DFT results

A neutral Ca vacancy defect (site 1 of 2) in Ca3Sb2S4Te2 in C2/m (33-atom cell, from the pure elements) was studied in HSE06+D3(BJ) (remark: doubtful: it includes the strain energy of another functional's geometry), where its ΔEf equals 7.58 eV. Within r2SCAN, a (100)-oriented film of Sc4SiPS2 (about 10 Å thick, with In for the outermost Sc) is found to have a vacuum work function of 3.95 eV. Within PBEsol+DMFT, a neutral Mn vacancy defect in MnPd7 in Fm-3m (32-atom cell) (remark: not the ground state) is found to have a largest paramagnetic-state d-shell local moment at long times of 4.196 μB and a largest instantaneous d-shell moment m_inst of 4.263 μB. the half-Heusler ScPtSn (110) surface (4.5 Å film) was studied in BEEF-vdW, where its vacuum work function equals 4.29 eV. Within r2SCAN, Mn6Al17CdSi2 in Cm is found to have a unit cell dimension a of 12.88 Å, a b-axis length of 7.439 Å and a c of 7.653 Å. ZrTaNbMoS8 in Pmm2 was studied in vdW-DF-C09 (remark: doubtful: a missing or small moment may come from starting with too little spin, or none), where its DOS within ~0.4 eV of EF equals 0.527 states/eV per atom and its largest atomic spin magnetic moment equals 0.001 μB. Within PBEsol, a neutral C vacancy (next to 2 Nb, 3 Ta and 1 V) in Ta3NbV2C3 in Cm (27-atom cell, from the pure elements) is found to have a ΔEf of 2.77 eV. An In substitutional on Zn in LaZnSi in P63/mmc (1 in 12) was studied in r2SCAN, where its DOS within ~0.4 eV of EF equals 0.531 states/eV per atom. Within PBEsol, the (001) surface of Nb2Mo in I4/mmm (14.6 Å film) is found to have a DOS within ~0.2 eV of EF of 1.032 states/eV per atom. Co substituting for S (site 3 of 8) in AsS2 in P21 (1 in 16) was studied in r2SCAN+rVV10, where its ΔE_sub equals 1.53 eV. Within PET-OMAD-S (machine-learned potential), the Au2Ag3 (001) surface in C2/m (9.1 Å film) is found to have a surface energy σ of 1.26 J/m². the Sc6CN2 (100) surface in C2/m (6.9 Å film) was studied in HSEsol, where its DOS within ~0.2 eV of EF equals 0.569 states/eV per atom. Within TPSS, an ultrathin sheet of Sn3Se2S4 is found to have a ΔEf of -0.45 eV/atom. A neutral In vacancy defect (10-fold site) in Zr2In9 in P-3 (33-atom cell) was studied in mBEEF, where its DOS within ~0.4 eV of EF equals 0.397 states/eV per atom. Within PBEsol, the BaAgZn2 (11-20) surface in R3m (11.2 Å film) is found to have a surface energy σ of 0.76 J/m². the CaNi4Si2 (001) surface in P42/mnm (9.0 Å film) was studied in r2SCAN, where its surface energy σ equals 1.97 J/m². Within PBEsol, the Ca5Pd4Ag (101) surface in P4/mmm (10.3 Å film) is found to have a DOS within ~0.2 eV of EF of 0.506 states/eV per atom. Li5NBr2 in Immm was studied in HISS, where its computed band gap equals 3.90 eV. the Y4AgZn (110) surface in P4/mmm (12.5 Å film) was studied in HSE06 (remark: doubtful: it includes the strain energy of another functional's geometry), where its surface energy σ equals 0.99 J/m². Within r2SCAN+SOC, Li substituting for Au in Pd5AuIn4 in P4/mmm (1 in 4) is found to have a DOS within ~0.4 eV of EF of 0.319 states/eV per atom. the Ge2Si (100) surface in P2/m (10.3 Å film, hydrogen-capped) was studied in PBEsol, where its electron affinity equals 3.49 eV. Within r2SCAN+D3(BJ)-ATM, a Be substitutional on B in K2LiBO3 in C2 (1 in 4) is found to have a total spin moment ms of the cell of 1 μB and a largest atomic spin magnetic moment of 0.459 μB. Within PBEsol, Co2PdNi in I-4m2 is found to have a DOS within ~0.4 eV of EF of 1.142 states/eV per atom, a spin polarisation of the electronic states near the Fermi level of -69.94 % and a largest atomic spin magnetic moment of 1.820 μB. Within rVV10, a P substitutional on Te (4-fold site) in PdTe4 in Pmna (1 in 32) is found to have a DOS within ~0.4 eV of EF of 0.550 states/eV per atom.